[GGA-PBEsol] Ti2SiMoC4 (No. 12): formation energy from the elements = -0.30 eV atom⁻¹
[r²SCAN] MgK2SiSe4 (No. 121): formation energy from the elements = -1.05 eV atom⁻¹